Simulation summary

Formula	Space group	Theory	Remark	Result
MnO(OH)	P1	PBE+U	the magnetic order is undecided	largest atomic magnetic moment 3.52 μ_B; magnetic polarization J 1.19 T; FM stabilisation energy against the most favourable competing order 1 meV per magnetic atom
Ni2O11P2Sr4	R-3m, no. 166	r2SCAN	-	largest atomic magnetic moment 1.47 μ_B; magnetic polarization J 0.00 T; FM stabilisation energy against the most favourable competing order -253 meV per magnetic atom
CuMnP2S6	C2, no. 5	r²SCAN+rVV10	-	largest atomic magnetic moment 4.17 μ_B; magnetic polarization J 0.00 T; FM stabilisation energy against the most favourable competing order -12 meV per magnetic atom
Cl3Ti	C2/m, no. 12	r²SCAN+rVV10	-	largest atomic magnetic moment 0.82 μ_B; magnetic polarization J 0.13 T